Within HSE, interstitial hydrogen close to the interface of SiO<sub>2</sub> with the (001) face of silicon (model 2) (0.1 Å into Si from interface 1, 2 Si bonds at q = +1, 1 Si bonds at q = -1) (remark: one site in one model; shallow levels aren't counted; includes a wider rearrangement of the stack; its rebonding leaves an atom further out short of a bond; its depth differs with its charge) is found to have a stable charge with the Fermi level at the VBM of Si of 1 e and a stable charge with the Fermi level at the CBM of Si of -1 e. Within HSE, B interstitial near the Si(001) interface with Si<sub>4</sub>O<sub>5</sub>N<sub>2</sub> (0.5 Å into the amorphous Si4O5N2 from interface 2, bonded to 1 O + 2 Si at charge +1, bonded to 1 N + 1 O + 1 Si at charge -1) (remark: one site in one model; shallow levels aren't counted; includes a wider rearrangement of the stack; its depth differs with its charge) is found to have a stable charge with the Fermi level at the VBM of Si of 1 e and a stable charge with the Fermi level at the CBM of Si of -1 e.